Formula, Symmetry, Theory, Result
La₃Ir₄Zn₄, "I4̄3m, cubic", DFT (PBE), net magnetic moment 0.0 μB per atom
TlI3, C2/m, DFT (r2SCAN), density 5.44 g/cm³; energy above competing phases 25 meV/atom; cohesive energy 1.84 eV/atom